Simulation summary

r²SCAN with semicore states gives a Ga atom (bonded to 4 O at 1.85 to 1.95 Å) in amorphous multicomponent oxide with In, Ga and Zn cations in a mole ratio of 1:4:1 (quenched sample no. 2, free of defects) (remark: such values missed their lab check; a learned potential made the glass) a C_Q (e²qQ/h) of ⁷¹Ga of 21.5 MHz. RPBE//rev-vdW-DF2 predicts that the reaction TiCpCl2* → TiCpCl* + Cl* on Si-terminated C54-TiSi2(111) (remark: this method puts whole depositions too far uphill) has a reaction energy for separately adsorbed reactants and products of 0.01 eV. PBEsol predicts that the band of the Ge-H stretch of GeH bonded to two Ge (one mode per cell) at the reacting site after the step H* + H* → H2(g) (with both atoms from the first of two neighbouring top atoms that aren't dimerised (GeH-H and GeH-H); each site atom also has an outer H) on Ge(001)-(2×1):H surface (2.6 nm² surface cell) (remark: the product may have lower forms) has a mean internuclear distance r of the bonds taking part in the stretch of 1.552 Å. PBEsol ΔSCF on r²SCAN+rVV10 geometries gives an O atom (bonded to C, and to Mg of the surface; accepting an H bond from O) of intact adsorbed acetylacetone (enol) on pristine MgO(100) (θ = 0.71 nm⁻²) (remark: not checked against measurements; at best metastable, as a reacted form is lower; less sure, as electrons probably drifted into a level that the hole pulls down) an O 1s BE shift (ref. C-bonded O in Hacac gas) of -0.21 eV. HSE06 on r²SCAN geometries predicts that an O atom (bonded to 4 Zn; 3.07 Å from the defect) at interstitial H (charge -1; as H on metal; nearest metals Zn at 1.6 Å, Zn at 2.0 Å, In at 2.7 Å, Ga at 2.8 Å and Zn at 3.1 Å) in amorphous InGaZnO4 (cooled at 270 K/ps) (remark: such values missed their lab check; a learned potential made the glass; usually not the lowest form at this charge; includes a lasting rearrangement of the glass) has a ¹⁷O quadrupole coupling C_Q (eQV_zz/h) of -2.75 MHz. r²SCAN+rVV10 gives ZrO2:(Sc,Nb) in the polar Pca2₁ phase, on 3.12% and 3.12% of cation sites respectively (cell and ions relaxed to zero stress, single Zr30ScNbO64 SQS cell, single-domain state, 1 along the long axis, 3 along P measured from the fluorite phase) (remark: not checked against measurements) a stress-form piezoelectric constant (e33) of -1.66 C/m2, a stress-form piezoelectric constant (e31) of -1.82 C/m2, a stress-form piezoelectric constant (e32) of -1.95 C/m2, a stress-form piezoelectric constant (e15) of -0.28 C/m2 and a stress-form piezoelectric constant (e24) of 0.74 C/m2. r²SCAN+rVV10 predicts that Ni grown pseudomorphically on Rh(100) (3 atomic layers) has a work function (WF) of 4.77 eV, a minimum first-layer–substrate Rh distance of 2.56 Å, a Bader charge per atom in the first layer of 0.09 e, an unsigned Hirshfeld spin moment per atom in the outermost layer of 0.85 μB and a top-layer d-band center, εd − EF of -1.59 eV. ωB97M-V//ωB97X-D3(BJ) gives the gas-phase silylation reaction SiH2Cl2 + SiHCl3 → SiHCl2SiCl3 + H2 a κ_Eckart (highest TS, 100 °C) of 3.1, a κ_Eckart (highest TS, 200 °C) of 1.9, a κ_Eckart (highest TS, 300 °C) of 1.5 and a κ_Eckart (highest TS, 400 °C) of 1.3. ωB97M-V//ωB97X-D3(BJ) gives gaseous NiCl2(NHMe2)⁺ (quartet, in loosely held pieces, cation of: dichloro(dimethylamine)nickel) (remark: a ground state's spin is unsure) a doublet–quartet electronic energy gap (ED − EQ) of 0.03 eV. DD-RSH-CAM gives Re on Sn's site in rutile SnO2 a nearest-neighbor Re-O distance (charge state 0) of 2.03 Å and a Re off-site displacement, q = 0 of 0.00 Å. r²SCAN-D4//ωB97X-D3(BJ) gives the gas-phase dissociative electron attachment e⁻ + HfF3(NMe2) → HfF3 + NMe2⁻ (remark: not checked against measurements) a thermochemical onset at 0 K of 3.50 eV. r²SCAN gives an O atom (bonded to 4 In; 3.64 Å from the defect) at an O vacancy holding one H (charge +1; as H on metal; the missing O was bonded to 3 In; nearest metals In at 2.0 Å, In at 2.1 Å, In at 2.8 Å, In at 3.3 Å and In at 3.7 Å) in a-InZnO (In:Zn = 2:1) (remark: such values missed their lab check; a learned potential made the glass) a ¹⁷O quadrupole coupling C_Q (eQV_zz/h) of -2.95 MHz and an asymmetry ηQ of the quadrupole coupling tensor of 0.81. rev-vdW-DF2 with HSE06 band edges gives a Ta dopant on a Dy site (TaDy) in dysprosia (Ia-3) (24d site, coordinated by 6 O at 2.28 Å on average, elemental reservoirs) (remark: the guest's 4f shell is frozen; not checked against measurements) a formation energy with the Fermi level at midgap of 0.63 eV and an energetically most favorable charge state, Fermi level halfway between VBM and CBM of 2 e. r²SCAN+rVV10//rev-vdW-DF2 predicts that the reaction Rh(C2H4)(Cp)* → Rh(Cp)* + C2H4* on Rh(211) (remark: the same calculation in rev-vdW-DF2 missed its lab check; the slab's lower magnetic state isn't used) has an Ea from the adsorbed reactant of 0.31 eV. HISS + transition-state theory with a kT/h prefactor gives regular network Zn-O bond near the interface of a-InGa3Zn2O8 with an a-HfO2 overlayer (0.3 Å into the amorphous HfO2 from interface 1, total charge 0, reaction: Zn-O + H2O → Zn-OH + H-O) (remark: one path at one site in one model; an end point may not be fully relaxed; not checked against measurements) a log10 of the forward rate constant (s⁻¹) from the ZPE-corrected barrier at 125 °C of -2.2 and a log10 of the forward rate constant (s⁻¹) from the ZPE-corrected barrier at 400 °C of 4.2. r²SCAN + spin-orbit coupling + Boltzmann transport with a constant mean free path predicts that La2MgNi2 (P4/mbm) (r2SCAN structure) (remark: the same calculation in r2SCAN missed its lab check) has an apparent carrier conc. n_Hall at 295 K (from magnitude of avg. RH) of 5.61 ×10²² cm⁻³ and a Hall mobility at 295 K divided by the mean free path in nm of 0.630 cm²/Vs. HSE06 gives substitutional P at one Se site next to a vacant Se site in the same Se plane of freestanding single-layer 2H-WSe2 a ground-state charge for electron chemical potential at midgap of -1 e, an upper limit of the stable charge-state range of 0.00 e and a lower end of the range of stable charges of -1 e. r²SCAN + Landauer transport gives O solute at the Σ13(510)[001] symmetric tilt grain boundary of fcc Cu (interstitial segregant, 1.02 atoms/nm² of boundary) (remark: this method missed its lab check on pure metals' clean boundaries; may not be converged) a ΔRA relative to the clean boundary of 0.118 fΩ m², an ASR (area-specific resistance) of 0.230 fΩ m², an electron reflection coefficient R (mean) of 20.6 % and a G/A (Landauer) of 0.8958 ×10¹⁵ S/m². r²SCAN gives a Si dopant on an Al site neighboring interstitial H (Si_Al–H_i) in α-aluminum oxide (R-3c) (charge state 0) a QTAIM charge of a single Al atom 2.9 Å away from the defect centre of 2.51 e, a QTAIM charge of a single Al atom 3.0 Å away from the defect centre of 2.51 e, a QTAIM charge of a single Al atom 3.1 Å away from the defect centre of 2.51 e, an Al Bader charge averaged over 2 atoms located 3.2 Å from the center of the defect of 2.51 e, a QTAIM charge of a single Al atom 3.3 Å away from the defect centre of 2.51 e and a QTAIM charge of a single O atom 4.2 Å away from the defect centre of -1.66 e. ωB97M-V//r²SCAN+rVV10 predicts that the reaction O-H* + MoO2Cl2 → O-MoO2Cl* + HCl at a full inhibitor layer of butyl(dimethylamino)dimethylsilane (bound by SiMe2(nBu)(NMe2) + H* → SiC6H15* + C2H7N; 2.1 per nm²) on amorphous SiO2 with 4.1×10¹⁴ OH/cm² (surface cell area 1.45 nm²) (remark: not checked against measurements; one patch of a glass that a learned potential made; the slab has a lower form) has a transition-state level, with the zero of energy at the separated reactants of 0.47 eV, a surface reaction barrier starting from the adsorbed state of 1.03 eV, a final-state energy with products adsorbed, relative to reactants at infinite separation of 0.06 eV and a net reaction energy with reactants and products at infinite separation of 0.02 eV. CCSD(T)//PBE0-D3(BJ) predicts that the gas-phase reaction BiH2(tBu) → BiH + isobutane (remark: not checked against measurements; spin-orbit coupling is treated only roughly) has an enthalpy of reaction at 298 K of -19.3 kJ mol⁻¹. r²SCAN gives interstitial H in amorphous In-Ga oxide (In:Ga = 1:2) (charge -1, with H bonded to Ga at 1.74 Å, In at 1.95 Å, In at 2.45 Å, and 2.33 Å from the nearest O) (remark: a learned potential made the glass; this method's wavenumbers just missed their lab check) a highest harmonic wavenumber of H of 1367 cm⁻¹ and a Bader atomic charge of H of -0.49 e. HSE06 ΔSCF predicts that a C atom (bonded to 1 H at 1.09 Å and 3 Si at 1.98 to 2.01 Å; 4.8 Å from the defect's centre; 0.5 Å into the amorphous SiO2 from the interface at the Si face (0001) of 4H-SiC) at interstitial H (charge -1; 5.3 Å into the amorphous SiO2 from the interface at the Si face (0001) of 4H-SiC) in a stack of nitrided SiO2 on the polar faces of 4H-SiC (remark: atoms' shifts narrowly missed their lab check; one small model of the interface; atoms move off their sites; includes this model's interface dipole) has a C 1s XPS chemical shift from the mean binding energy in the defect-free 4H-SiC interior of 0.21 eV. r²SCAN+rVV10 predicts that Hf0.5Zr0.5O2:(Y,Ta) in the polar Pca2₁ phase, on 6.25% and 6.25% of cation sites respectively (stress-free, one SQS (Hf14Zr14Y2Ta2O64), homogeneous switching, polar layers become spacers and spacers become polar) (remark: another path to the same state is lower) has a V‡ per cation site of 35.96 Å³ and a calculated band gap Eg (at the transition state) of 4.66 eV.